Task: estimate the r²SCAN on HSE06 geometries result for W on Zr's site in monoclinic ZrO2 (P21/c) (charge +1, spin 1/2, about C1 symmetry).
Answer: total spin population on the O atoms 0.21 electrons, total spin population on the W atoms 0.74 electrons and total spin population on the Zr atoms 0.05 electrons